Calculated properties

1. Tl2CdLi2Na [P4/mmm]: r²SCAN intraband plasma energy at the r2SCAN level 7.18 eV, r2SCAN resistivity of a square wire of width 8 nm at 300 K 22.0 μΩ·cm, phonon contribution to the resistivity at 77 K (Ziman formula, r2SCAN meta-GGA) 3.90 μΩ·cm, temperature coefficient of the phonon-limited resistivity at 300 K in r2SCAN 0.34 % per K, Drude relaxation time at 300 K (r2SCAN) 5.5 fs, resistivity ratio of the least conductive to the most conductive direction at the r2SCAN level 1.6
2. NaAu4Hg [F-43m]: anisotropic Eliashberg theory in PBEsol anisotropic Eliashberg T_c 0.2 K
3. Cs4Te2Se3S [P21/m]: r2SCAN+rVV10 calculated bandgap energy 1.2 eV
4. Ba2ZrSi2O8 [Immm]: r²SCAN calculated E_g^dir 4.61 eV
5. potassium hexaboride [Pm-3m]: linear response in PBEsol electron-phonon coupling constant λ 0.31
6. IrOsLa2I [P-6m2]: r2SCAN+rVV10 volumetric mass density 9.09 g cm⁻³, formation energy with respect to competing phases 131 meV atom⁻¹, cohesive energy per atom 6.08 eV atom⁻¹, electronic density of states at the Fermi level N(E_F) 0.75 per eV per atom
7. LiMgBO3 [P213]: r²SCAN cell volume per atom 10 Å³ per atom
8. beta-indium(I) chloride [Cmcm]: HSE06 calculated E_g^dir 2.37 eV
9. SmLiSe2 [P3m1], temperature: 300, carriers: holes, doping: 19: strained cells' stresses (PBEsol) longitudinal modulus used as AMSET input 52 GPa
10. potassium selenocyanate [R3m]: r2SCAN+rVV10 volumetric mass density 2.51 g cm⁻³, formation energy with respect to competing phases 244 meV atom⁻¹, cohesive energy per atom 4.35 eV atom⁻¹; vs measured: KSeCN (P21/c): density = 2.347 g/cm³
11. tungsten oxytribromide [Immm]: r²SCAN ε_inf 5.78, lowest optic-mode frequency ω_opt,min -29 cm-1, maximum phonon frequency ω_max at Γ (with NAC) 740 cm-1, largest principal refractive index 2.73, largest principal component of the Born dynamical charge on tungsten 11.73 e
12. HgCaGe [P-62m]: PET-OMAD, Reuss's bound at 300 K (on a structure that the potential relaxed and DFT didn't) bulk modulus in the Reuss approximation at 300 K computed with a machine-learned force field 55 GPa